First-principles data

Within r2SCAN+U, the thorium plutonium oxide Th₃PuO₈ (space group R3̄m) is found to have an average QTAIM charge of Th of 2.77 e, an average QTAIM charge of Pu of 2.52 e and an average QTAIM charge of O of -1.35 e. Within r2SCAN, intermetallic LaAuZn₂In (space group I4̄m2) is found to have an average QTAIM charge of La of 1.56 e, an average QTAIM charge of Au of -1.08 e, an average QTAIM charge of Zn of -0.22 e and an average QTAIM charge of In of -0.03 e.